N4Si2Ti (P21/m)
functional: r²SCAN
density: 3.30 g/cm³
energy above competing phases: 123 meV/atom
cohesive energy: 6.04 eV/atom

N12Re5TaTi2 (Amm2)
functional: r²SCAN
density: 10.60 g/cm³
energy above competing phases: -34 meV/atom
cohesive energy: 6.28 eV/atom
states at Fermi level: 0.02 per eV per atom

Mo15RuW16 (Immm)
functional: LDA
density: 15.31 g/cm³
energy above competing phases: 33 meV/atom
states at Fermi level: 0.66 per eV per atom

Mg6CdMnGa8Al8O32 (P1)
functional: r²SCAN
density: 4.81 g/cm³
energy above competing phases: 21 meV/atom
cohesive energy: 5.51 eV/atom

I14Mn7Pt2 (P-3)
functional: r2SCAN+U+rVV10
density: 5.65 g/cm³
energy above competing phases: 118 meV/atom

Bi18CIn5Zr30 (R-3m)
functional: r²SCAN
density: 9.52 g/cm³
energy above competing phases: 30 meV/atom
cohesive energy: 4.76 eV/atom
states at Fermi level: 0.35 per eV per atom

Co27LuMn26 (R3m)
functional: r²SCAN
density: 8.32 g/cm³
energy above competing phases: 104 meV/atom
cohesive energy: 4.09 eV/atom
states at Fermi level: 0.79 per eV per atom

S16SrZn15 (Pmn21)
functional: r2SCANh
density: 4.03 g/cm³
energy above competing phases: 37 meV/atom

H5N8O2Re3W2 (Cm)
functional: r2SCAN+rVV10
density: 9.80 g/cm³
energy above competing phases: 8 meV/atom

RbSb (P212121)
functional: r2SCAN+rVV10
density: 4.11 g/cm³
energy above competing phases: -41 meV/atom
cohesive energy: 2.38 eV/atom
measured: density = 4.08 g/cm³ (X-ray)

HfN3Ti2 (Pnma)
functional: r²SCAN
density: 8.50 g/cm³
energy above competing phases: 36 meV/atom
cohesive energy: 6.91 eV/atom
states at Fermi level: 0.46 per eV per atom

Ga7O28RuSi8 (P1)
functional: r²SCAN
density: 4.30 g/cm³
cohesive energy: 5.70 eV/atom

BiInSn4 (C2/m)
functional: r²SCAN
density: 7.87 g/cm³
energy above competing phases: 219 meV/atom
states at Fermi level: 0.52 per eV per atom

Al3AsSe3 (Cmc21)
functional: r2SCAN+rVV10
density: 3.86 g/cm³
energy above competing phases: 16 meV/atom
cohesive energy: 4.07 eV/atom

Co2Cu2NiPt4 (P-3m1)
functional: r²SCAN
density: 15.05 g/cm³
energy above competing phases: 109 meV/atom
cohesive energy: 5.01 eV/atom
states at Fermi level: 0.76 per eV per atom

HZO (HfZrO4) (P-1)
functional: r2SCAN+rVV10
density: 8.01 g/cm³
energy above competing phases: 1 meV/atom
cohesive energy: 7.85 eV/atom

Au4Pt7Ti3 (Cmmm)
functional: r²SCAN
density: 17.30 g/cm³
energy above competing phases: 41 meV/atom
cohesive energy: 5.47 eV/atom
states at Fermi level: 0.33 per eV per atom

RaBa3SrO(O2)4 (I4mm)
functional: r²SCAN
density: 6.03 g/cm³
energy above competing phases: 26 meV/atom
cohesive energy: 4.66 eV/atom

Sr8MgGe4Ta3O24 (Pm-3m)
functional: r²SCAN
density: 6.75 g/cm³
energy above competing phases: 69 meV/atom
cohesive energy: 5.95 eV/atom
states at Fermi level: 0.14 per eV per atom

As7Ba8Cu3KO32S (P1)
functional: r2SCAN+U
density: 4.39 g/cm³

C2SiTh (Cmce)
functional: r²SCAN
density: 8.31 g/cm³
cohesive energy: 6.67 eV/atom

In2SbTa2W15 (Amm2)
functional: r²SCAN
density: 16.29 g/cm³
energy above competing phases: 95 meV/atom
cohesive energy: 7.11 eV/atom
states at Fermi level: 0.45 per eV per atom

KPb4Sn10MoTe16 (P4/mmm)
functional: r2SCAN+rVV10
density: 6.73 g/cm³
energy above competing phases: 43 meV/atom
cohesive energy: 3.26 eV/atom
states at Fermi level: 0.01 per eV per atom

Bi2NiY5 (Pnma)
functional: PBEsol
density: 7.19 g/cm³
energy above competing phases: 10 meV/atom
states at Fermi level: 1.07 per eV per atom